DFT results

## GaRu4Nb3 (R-3m), neutral Nb_Ga, 32-atom cell, chemical potentials of the pure elements
PET-OMat-S (machine-learned potential) results
formation energy: 1.0 eV

## YPtP (P-6m2), (11-20) surface, 10.2 Å film
r2SCAN results
mean distance to the nearest neighbour: 2.541 Å
distance between the film's outermost nuclei: 8.465 Å
shortest distance between two atoms: 2.316 Å

## V2Ni13 (P-1)
PET-OMat-S (machine-learned potential) results
bulk modulus: 201 GPa

## Sr4Te3 (R-3m), neutral Te interstitial, 28-atom cell
PBEsol results
remark: doubtful: the moment doesn't fit the electron count, so bands are partly filled on this k-mesh
net spin moment of the cell: 0.653 μB
largest spin moment on one atom: 0.020 μB

## (001) ScYN2 surface (I41/amd), d_slab = 7.0 Å
HISS results
calculated smallest direct gap: 1.897 eV

## (11-20) TlRuTeO6 surface (P312), d_slab = 10.5 Å
HSE06 results
density of states within about 0.2 eV of the Fermi level: 0.065 states/eV per atom
largest spin moment on one atom: 0.535 μB

## (100) AgRhMg6 surface (I4/mmm), d_slab = 11.4 Å
PBEsol results
surface energy: 1.0 J/m2

## Ta2O5 (Pmmn), Pt substituting for Ta, 25% Pt
PBEsol+SOC results
remark: doubtful
net spin moment of the cell: 0.139 μB
largest spin moment on one atom: 0.065 μB
largest orbital moment on one atom, in size: 0.012 μB

## MnSrF6 (R-3m), Cl_F, 1 in every 24 substituted
r²SCAN+rVV10 results
substitution energy: 2.8 eV

## (10-10) NiSn2F6 surface (P-3), d_slab = 5.1 Å
HSE06 results
calculated band gap: 3.6 eV

## AuRb2Cl (R-3m), neutral V_Cl, cell size N_atoms = 28
PBEsol+D3(BJ) results
remark: doubtful: the run may have ended in a false, metastable or unconverged electronic or spin state
net spin moment of the cell: 0.000 μB
largest spin moment on one atom: 0.000 μB

## V2MgO4 (I41/amd), Ca_Mg, 1 in every 4 substituted
r²SCAN+D3(BJ) results
remark: not the ground state
substitution energy: -0.2 eV

## corundum-type Ti2O3 (R-3c), Sc substituting for Ti, 1 in 16
r2SCAN results
substitution energy: -1.3 eV

## (110) double perovskite Ba2NaO6I surface, d_slab = 8.8 Å
HSE06 results
calculated band gap: 3.9 eV

## Al4GaP4Sb (Cm), neutral V_P (site 1 of 4), 30-atom cell, chemical potentials of the pure elements
SevenNet-0 (machine-learned potential) results
formation energy: 3.0 eV

## Bi2Ba5P (P-1), neutral Bi_P, cell size N_atoms = 32
PBEsol results
density of states within about 0.4 eV of the Fermi level: 0.603 states/eV per atom

## L12 SnPd3 (Pm-3m), Y_Sn, 1 in every 8 substituted
WC results
calculated gap between filled and empty levels: 0.000 eV

## (001) FeMnB3 surface (Cmcm), d_slab = 5.9 Å
PBEsol results
work function: 5.5 eV

## (110) Au2MnMg surface (P4/mmm), d_slab = 6.8 Å
BLYP results
remark: doubtful
spin polarisation near the Fermi level: -39.76 %

## (010) ordered InP0.5Sb0.5 surface (P21/m), d_slab = 5.5 Å
BEEF-vdW results
calculated band gap: 0.0 eV

## Co3RhMn4 (I4/mmm)
PBEsol+DMFT results
largest lasting moment of a d shell in the paramagnet: 3.414 μB
largest instantaneous moment of a d shell: 3.606 μB

## Sn2Ge5 (P-1), Sb_Ge (site 2 of 5), 1 in every 20 substituted
r2SCAN results
lattice constant a: 4.240 Å
lattice constant b: 5.972 Å
lattice constant c: 15.28 Å
mean distance from the doped site to its 4 nearest neighbours: 2.690 Å
change in volume per atom: 2.743 %

## ordered In0.375Ga0.625P (Fmm2), Zn_Ga (site 1 of 4), 1 in every 10 substituted
BEEF-vdW results
substitution energy: 0.9 eV

## HfLa4As5 (I4), Sn_As (next to 2 Hf and 4 La), 1 in every 15 substituted
HSE06 results
substitution energy: 2.1 eV